DFT results

DD-RSH-CAM gives InAl3SbAs3 [P3m1] a calculated Eg^dir of 1.254 eV. DSH predicts that S [P3₂21, no. 154] (-0.75% uniaxial strain parallel to [0001]) has a calculated Eg^dir of 4.445 eV. r2SCAN gives RbCdYBr₆ [P312, no. 149] a crystallographic density Dx of 3.709 g/cm3, an average nearest-neighbour interatomic distance of 2.867 angstrom, an a-axis lattice constant of 7.228 angstrom, a unit-cell parameter c of 7.580 angstrom and a mean distance d_avg of the 6 nearest atoms from the Y site of 2.806 angstrom. PBEsol+DMFT gives L12 AuTi₃ a highest long-lived on-site d-electron moment in the paramagnetic (PM) phase of 0.337 μ_B, a largest instantaneous d-shell magnetic moment of 1.699 μ_B and a quasiparticle mass enhancement 1/Z of 1.326.